Calculated properties

AlMe2Cl adsorbed on AlN(0001), with OH on three in four of the top Al atoms and H2O on the rest, non-dissociative adsorption, θ = 1.00 nm⁻² | r2SCAN+rVV10 (remark: the slab has an unscreened polarization field; the surface is metastable, as it has a lower form) | net Bader charge of the adsorbate 0.07 e | vacuum energy level shift on adsorption 0.76 eV